DFT results

Crystal; Case; Method; Unit-cell edge length a [Å]; Average bond length at the dopant site (6 nearest neighbors) [Å]; Change in average atomic volume [%]
spinel nickel germanate; substitutional Cr on the Ni site, 1/8 substitution; r2SCAN; 8.246; 2.023; 0.878